DFT results

Q: What does r²SCAN give for MoIr3Mn2 [C2/m] (remark: not the ground state; doubtful: a reported test of magnetic order or of stability may not show what is said of it)?
A: The largest on-site spin moment is 3.135 μB.

Q: What does r2SCAN+D3(BJ) give for beta-InSe [P63/mmc, #194]?
A: The lowest optical phonon frequency at Γ (imaginary shown as negative) is 17.55 cm^-1.